Computed values

Calculations on a surface Hf atom (bonded to 6 O, and to O of the adsorbate; 1.5 Å below the adsorbate-free surface's top heavy atom) beside intact adsorbed AlMe2(OiPr) on hydroxylated (1̄11) face of monoclinic-phase HfO₂ bearing 2.3 terminal and 2.3 bridging OH groups per square nanometer (0.76 nm⁻² coverage) with PBEsol ΔSCF on r2SCAN+rVV10 geometries (remark: its lab check passed, but had no case like this; its calibration, in a metal, may not carry over; less sure for a transition metal in a compound) yield a core-level Hf 4f7/2 binding energy (from the vacuum level of the adsorbate-free surface, calibrated to one measured line) of 21.10 eV.
Calculations on a Hf atom (in Br2HHfS; bonded to S and 2 Br, and to 2 O of the surface) of the adsorbed product of the step O-HfBr3* + H2S → O-HfBr2(SH)* + HBr (earlier: HfBr4 binds at O-H and loses Br as HBr) on SiO₂(101) (α-cristobalite, single SiOH: 4.9 nm⁻²) (0.61 nm⁻² coverage) with r2SCAN ΔSCF on r2SCAN+rVV10 geometries (remark: its lab check passed, but had no case like this; its calibration, in a metal, may not carry over; the product may have lower forms; less sure for a transition metal in a compound) yield a core-level Hf 4f7/2 binding energy (from the vacuum level of the adsorbate-free surface, calibrated to one measured line) of 22.87 eV.